We ran DFT-PBEsol on Sc_Pt at the 60° 1/2⟨110⟩ dislocation in platinum (space group Fm$\bar{3}$m, No. 225) (1/2⟨110⟩(111) slip system, dislocation line along ⟨110⟩, one defect every 8.3 Å along the dislocation) and found that its d$_{NN}$(Sc) at the dislocation core is 2.69 Å, its q_Löwdin(Sc) at the dislocation core is 0.32 e, its core-centre distance of the minimum-energy site is 4.6 Å and its percentage excess in Voronoi volume at its preferred site in the pristine core is 5.8 %. We ran DFT-r2SCAN on Sc replacing Al at an edge-type threading dislocation with an a-type Burgers vector in aluminum nitride (space group P6$_{3}$mc, No. 186) (Burgers vector 1/3⟨11-20⟩, line along [0001], glide plane (1-100), core structure: 4 ring, one defect per 10.0 Å of line) and found that its shortest bond length of Sc at the dislocation core in the 0 charge state is 2.19 Å, its net atomic charge of Sc at the dislocation core from Löwdin population analysis, charge state 0 is 1.31 e, its separation between the most favourable binding site and the centre of the dislocation core in charge state 0 is 0.4 Å and its percentage excess in Voronoi volume, in the pristine core, at its preferred site in charge state 0 is 8.5 %.